Calculated properties

r²SCAN, at 0 K, by one route run on monoclinic BiScO₄ [P2/c] finished: P_s = 0 μC cm⁻²